- GaBiIn2S6 in Cm: r2SCAN+D3(BJ) mean bond length at the Bi site for 6-fold coordination 2.801 Å, mean bond length at the Ga site for 6-fold coordination 2.522 Å